Calculated properties

Compound & Theory & Remark & First-neighbour Ta distance at the step foot [Å] & q_Bader at the step foot [e] & Magnitude of the Hirshfeld-partitioned spin moment at the step foot [Bohr magnetons] \\
\hline
stepped Ta(110) surface with a single Co adatom at a close-packed step & DFT-PBEsol & functionals disagree on its spin & 2.31 & -0.73 & 0.00 \\